Simulation summary

| compound | space group | case | theory | remark | result |
|---|---|---|---|---|---|
| sulfur replacing ruthenium at a Σ9 (221)/[1-10] symmetrical tilt grain boundary in RuAl with the CsCl structure | - | 1.25 solute atoms per nm² | r2SCAN + Landauer transport | this method missed its lab check on pure metals' clean boundaries; may not be converged | specific resistance added to the clean boundary's 0.252 fΩ m²; specific resistance 1.10 fΩ m²; mean electron reflection probability 60.3 %; Landauer conductance per area 0.5471 ×10¹⁵ S/m² |
| an isolated pair of neutral Ca and W atoms | - | lowest electronic state found, relative to the separate atoms | scalar-relativistic MP2 | not checked against measurements; lacks spin-orbit coupling, which matters here | interaction energy (1.6 Å apart) 8.966 eV; interaction energy (1.8 Å apart) 3.790 eV; interaction energy (2.2 Å apart) 0.996 eV; interaction energy (2.4 Å apart) -0.087 eV; interaction energy (2.6 Å apart) -0.636 eV |
| TS1 for Si–O bond cleavage in Si(OH)2F-OSi(OH)3 (SiO2 cluster model) by aqueous OH⁻ | - | no further explicit waters, etchant at 1 mol/L, associative path; at this point: Si-O forms and H transfer | B3LYP-D4/C-PCM | - | Si-O distance (bond to the leaving group) 1.640 Å; magnitude of the imaginary frequency 160 cm-1; Si-O distance (forming bond) 2.080 Å; angle between the forming bond and the bond to the leaving group 86 degrees |
| amorphous In-Ga-Zn-O (In:Ga:Zn = 2:1:3) | - | O atom (bonded to 2 In and 2 Zn; 2.98 Å from the defect) at an O vacancy (charge +2; the missing O was bonded to 2 In, 1 Ga and 1 Zn; nearest metals In at 2.4 Å, In at 2.5 Å, Zn at 2.6 Å, Ga at 2.8 Å and Zn at 2.9 Å) | LAK on r2SCAN geometries | such values missed their lab check; a learned potential made the glass | quadrupole coupling C_Q of ¹⁷O -2.90 MHz |
| gaseous AlH(NEt2) | - | name: (diethylamido)hydridoaluminium | ωB97M-V//ωB97X-D3(BJ) | - | change in the cation's energy on relaxing from the neutral's geometry -1.22 eV; change in the anion's energy on relaxing from the neutral's geometry -0.47 eV |
| gaseous Al(OCH3)3 | - | - | RPBE//r2SCAN+rVV10 | only r2SCAN+rVV10 has a lab check's verdict | dimerisation energy (per dimer, negative if bound) -1.98 eV |
| isolated slab of 6 cation layers cleaved from bulk α-Al2O3 (corundum, R-3c) along the (11-20) plane | - | indexed on a 4.8 × 4.8 × 13.0 Å cell, with 5 H2O taken up on each face per 36 Å² cell | r2SCAN on r2SCAN+rVV10 geometries | not checked against measurements | energy relative to the bulk α (corundum, R-3c) phase and free H2O at 0 K -138.1 meV per cation |
| amorphous InGaZnO4 of low density (5.53 g/cm³) | - | O atom (bonded to 1 In, 1 Ga and 2 Zn; 3.21 Å from the defect) at an O vacancy holding one H (charge +1; as H on metal; the missing O was bonded to 2 In and 1 Ga; nearest metals In at 2.0 Å, In at 2.2 Å, Ga at 2.9 Å, Ga at 3.1 Å and Zn at 3.2 Å) | r2SCAN meta-GGA | not checked against measurements; a learned potential made the glass; without the cell's charged background, about 0.2 eV higher per unit of positive charge; with the core hole its sign may differ | initial-state O 1s binding-energy shift (relative to its element's mean in the defect-free film) 0.53 eV; initial-state O 1s binding-energy shift (relative to the same atom without the defect) 0.04 eV |
| one-OH-one-H-per-dimer Si(100)-(2×1) with all OH on the same side of the row | - | etch step (*Si)2(*SiH)Si(OH) + HCl(g) → (*Si)2(*SiH)SiCl + H2O(g) (HCl replacing OH), 1.18 nm² cell | rev-vdW-DF2//r2SCAN+rVV10 | r2SCAN+rVV10 missed its lab check on barriers | activation barrier (from the adsorbed state) 0.53 eV; transition-state energy (relative to the separated reactants) 0.02 eV; reverse barrier (from the adsorbed products) 0.67 eV |
| gas-phase dissociative electron attachment e⁻ + InMe(acac) → In(acac)⁻ + CH3 | - | acac: acetylacetonato | B2GP-PLYP-D3(BJ)//ωB97X-D3(BJ) | not checked against measurements | thermochemical threshold energy at 0 K 0.68 eV |
| β-Si3N4 | P63/m | Mg on Si's site next to Si on N's site, charge 0, Cs symmetry | PBEsol at r2SCAN's lattice | - | bond length Si-N (the shortest at the defect) 1.888 Å |
| a single W adatom on bare AlN(10-10) | - | - | rev-vdW-DF2 | the same calculation in r2SCAN+rVV10 missed its lab check on metal adatoms | adsorption energy from the free atom (negative if bound) -3.748 eV |